Calculated properties

PBEsol on rescaled r2SCAN geometries gives S trapped at a vacancy of Ni in cubic nickel monoaluminide (NiAl) (space group Pm-3m) (S coordinated by 8 Al and 6 Ni, vacancy formation energy included, S from H2S releasing H2, removed Ni referenced to elemental Ni) (remark: not checked against measurements) a solution energy (without zero-point energy) of 2.42 eV and a solution energy (with zero-point energy from r2SCAN) of 2.31 eV. PBEsol on r2SCAN geometries predicts that Ir interstitial in a-Ta36Si14N50 (geometry-optimized from the largest cavities, site average) (remark: not checked against measurements; a learned potential made the glass; the glass settled further at some sites) has a solution energy (against bulk Ir) of 0.20 eV. PBEsol on r2SCAN geometries gives Mo replacing Al in tetragonal TiAlN2 (space group I4_1/amd) (atomically ordered alloy) (remark: not checked against measurements) a solution energy (against bulk Mo and bulk Al) of 0.88 eV. PBEsol on rescaled r2SCAN geometries predicts that C trapped at a vacancy of Si in orthorhombic titanium disilicide (TiSi2) (space group Fddd) (C coordination: 3 Si + 1 Ti, vacancy E_f included, reference states: C (diamond) and pure Si) (remark: not checked against measurements) has a solution energy (without zero-point energy) of 3.41 eV. r2SCAN+rVV10 on r2SCAN geometries gives an extra Ag atom in amorphous SiO2 (charge +1, Fermi level at mid-gap, mean over cells' lowest sites) (remark: not checked against measurements; a learned potential made the glass) a solution energy (against bulk Ag) of 1.59 eV and a solution energy (against a free Ag atom) of -1.58 eV. PBEsol on r2SCAN geometries gives an extra Co atom in fluorosilicate glass (SiOF) with 7% F (charge 0, mean over cells' lowest sites) (remark: not checked against measurements; the glass is a bond-switching model) a solution energy (against bulk Co) of 4.49 eV and a solution energy (against a free Co atom) of -1.33 eV. r2SCAN+rVV10 on r2SCAN geometries predicts that an extra Ru atom in amorphous Ta3N5 (charge 0, mean over cells' lowest sites) (remark: not checked against measurements; a learned potential made the glass; charge or spin leaves the guest in some cells; the glass settled further in some cells) has a solution energy (against bulk Ru) of 0.42 eV and a solution energy (against a free Ru atom) of -6.25 eV. optB86b-vdW on r2SCAN geometries gives Li replacing Si in tetragonal moly disilicide (MoSi2) (space group I4/mmm) (chemical potentials bounded by the elemental phases or spontaneous vacancy formation, competing compounds not considered) (remark: not checked against measurements; may not be converged with the cell's size) a solution energy (Mo-rich, Li from bulk Li) of 0.17 eV and a solution energy (Si-rich, Li from bulk Li) of 0.86 eV. HSE06 on r2SCAN geometries predicts that an extra Cu atom in amorphous GeSe2 (charge -1, Fermi level at mid-gap, mean over cells' lowest sites) (remark: not checked against measurements; a learned potential made the glass; the guest binds to a flaw of the glass in some cells) has a solution energy (against a free Cu atom) of -3.20 eV. DD-PBE0 on r2SCAN geometries predicts that interstitial Mo in borosilicate glass at 4 B : 15 Si (charge state +3, EF at midgap, averaged over the lowest-energy site of each cell) (remark: not checked against measurements; the glass is a bond-switching model) has a solution energy (against a free Mo atom) of 1.85 eV. PBEsol on r2SCAN geometries gives Co in an interstitial position in hexagonal zirconium boride (ZrB2) (space group P6/mmm) (remark: not checked against measurements; may not be converged with the cell's size; it pushes an atom of B off its site) a solution energy (against bulk Co) of 6.25 eV. PBEsol on r2SCAN geometries predicts that Pt replacing N in tetragonal dititanium nitride (Ti2N) (space group P4_2/mnm) (remark: not checked against measurements) has a solution energy (against bulk Pt and N2) of 6.91 eV. PBEsol on r2SCAN geometries predicts that an extra Ge atom in amorphous WN (relaxed from the largest voids, mean over sites) (remark: not checked against measurements; a learned potential made the glass) has a solution energy (against bulk Ge) of 0.86 eV. PBEsol on r2SCAN geometries predicts that Ru replacing Al in hexagonal Ti2AlN (space group P6_3/mmc) (remark: not checked against measurements) has a solution energy (against bulk Ru and bulk Al) of 0.69 eV. HSE06 on r2SCAN geometries predicts that an interstitial metal atom, Al, in a-SiN:H with hydrogen concentration of 20 at.% (q = 0, average of the lowest-energy sites of the cells) (remark: not checked against measurements; the glass is a bond-switching model; an electronic state is unsure; charge or spin leaves the guest in some cells; the guest binds to a flaw of the glass in some cells) has a solution energy (against a free Al atom) of -3.06 eV. r2SCAN+rVV10 on r2SCAN geometries predicts that an extra Ru atom in amorphous Y2Si2O7 (charge +3, Fermi level at mid-gap, mean over cells' lowest sites) (remark: not checked against measurements; a learned potential made the glass) has a solution energy (against bulk Ru) of 4.06 eV and a solution energy (against a free Ru atom) of -2.62 eV. rev-vdW-DF2 on r2SCAN+rVV10 geometries predicts that one N2 molecule in sp²-hybridized amorphous BN (most stable location in one simulation box, center-to-nearest-atom distance in undisturbed glass: 2.8 Å, shortest contact: N···B 2.72 Å) (remark: not checked against measurements; the glass is a bond-switching model; for the intact gas, which may also react with the glass) has a solution energy (from the free gas, negative if bound) of -0.07 eV. r2SCAN+rVV10 on r2SCAN geometries predicts that an excess La atom dissolved in fluorosilicate glass (SiOF) at 7% F (charge state +2, EF at midgap, averaged over the lowest-energy site of each cell) (remark: not checked against measurements; the glass is a bond-switching model) has a solution energy (against bulk La) of -0.67 eV and a solution energy (against a free La atom) of -4.88 eV. PBEsol on rescaled r2SCAN geometries predicts that O trapped at a vacancy of N in TiN (space group Fm-3m) (O next to 6 Ti, including the vacancy's formation, O taken from O2 gas, removed N referred to the pure element) (remark: not checked against measurements) has a solution energy (without zero-point energy) of -1.52 eV and a solution energy (with zero-point energy from r2SCAN) of -1.50 eV. r2SCAN+rVV10 on rescaled r2SCAN geometries predicts that C in an interstitial position in cubic cobalt monoaluminide (CoAl) (space group Pm-3m) (energetically preferred site, surrounded by 2 Co and 4 Al, C chemical potential from diamond) (remark: not checked against measurements; run without spin, though r2SCAN would give the crystal moments) has a solution energy (without zero-point energy) of 3.81 eV. r2SCAN on r2SCAN+rVV10 geometries gives one H2O molecule in Ta2O5 in the amorphous state (most stable location in one simulation box, center-to-nearest-atom distance in undisturbed glass: 2.19 Å, shortest contact: H···O 2.04 Å) (remark: not checked against measurements; a learned potential made the glass; for the intact gas, which may also react with the glass) a solution energy (from the free gas, negative if bound) of -0.54 eV. PBE0-D3(BJ) on r2SCAN+rVV10 geometries predicts that one NH3 molecule in a-SiBCN (8 at.% H, Si28B24N54C8H10 supercell) (most stable location in one simulation box, center-to-nearest-atom distance in undisturbed glass: 1.95 Å, shortest contact: N···B 1.61 Å) (remark: not checked against measurements; the glass is a bond-switching model; for the intact gas, which may also react with the glass) has a solution energy (from the free gas, negative if bound) of -1.21 eV. r2SCAN on r2SCAN+rVV10 geometries gives one Ar atom in amorphous SiO2 (at one cell's lowest site, centred 3.12 Å from the nearest atom of the undisturbed glass, closest contact Ar to O 3.15 Å) (remark: not checked against measurements; a learned potential made the glass) a solution energy (from the free gas, negative if bound) of -0.05 eV. r2SCAN meta-GGA predicts that F in an interstitial position in cubic rhodium aluminide (RhAl) (space group Pm-3m) (ground-state site, F–Al coordination number 2, fluorine uptake from HF with H2 evolution) (remark: not checked against measurements) has a solution energy (without zero-point energy) of 3.67 eV and a solution energy (with zero-point energy) of 3.62 eV. PBEsol on r2SCAN geometries predicts that Al on W's site in WN (space group Pm-3m) (remark: not checked against measurements) has a solution energy (against bulk Al and bulk W) of 0.75 eV. r2SCAN meta-GGA gives Ni replacing Sc in cubic scandium trialuminide (Al3Sc) (space group Pm-3m) (remark: not checked against measurements) a solution energy (against bulk Ni and bulk Sc) of 2.10 eV. RPBE on rescaled r2SCAN geometries gives F trapped at a vacancy of Ru in cubic ruthenium monosilicide (RuSi) (space group Pm-3m) (F coordinated by 3 Si and 1 Ru, vacancy formation energy included, F from HF releasing H2, removed Ru referenced to elemental Ru) (remark: not checked against measurements) a solution energy (without zero-point energy) of 4.51 eV and a solution energy (with zero-point energy from r2SCAN) of 4.44 eV. r2SCAN meta-GGA gives Ru interstitial in a-LaAlO3 (charge state +1, EF at midgap, averaged over the lowest-energy site of each cell) (remark: not checked against measurements; a learned potential made the glass) a solution energy (against bulk Ru) of 2.80 eV and a solution energy (against a free Ru atom) of -3.48 eV. RPBE on r2SCAN geometries gives Ag replacing Mo in orthorhombic molybdenum mononitride (MoN) (space group Pnma) (remark: not checked against measurements; the perfect host can distort, which makes this less sure) a solution energy (against bulk Ag and bulk Mo) of 3.54 eV. HSE06 on r2SCAN geometries predicts that an extra Ru atom in organosilicate glass (SiCOH) with one methyl group to each Si (charge +1, Fermi level at mid-gap, mean over cells' lowest sites) (remark: not checked against measurements; the glass is a bond-switching model) has a solution energy (against a free Ru atom) of -0.85 eV. RPBE on r2SCAN geometries gives interstitial Cu in TiB2 (space group P6/mmm) (remark: not checked against measurements; may not be converged with the cell's size; it pushes an atom of B off its site) a solution energy (against bulk Cu) of 7.88 eV. RPBE on r2SCAN geometries gives Ag replacing C in hexagonal tungsten monocarbide (WC) (space group P-6m2) (remark: not checked against measurements) a solution energy (against bulk Ag and diamond) of 9.99 eV.